First-principles data

| Crystal | Case | Method | Remark | Mean O 1s ΔBE (initial state, same atoms, defective minus defect-free) [eV] |
|---|---|---|---|---|
| a-InGaZnO$_{4}$ cooled at a rate of 270 × 10¹² K/s | 11 O atoms (those within 4 Å of the defect) at interstitial H (charge -1; as H on metal; nearest metals Ga at 1.7 Å, In at 2.3 Å, Ga at 2.5 Å, Ga at 2.6 Å and Zn at 3.1 Å) | r2SCAN meta-GGA | not checked against measurements; a learned potential made the glass; usually not the lowest form at this charge; without the cell's charged background, about 0.2 eV higher per unit of positive charge | -0.20 |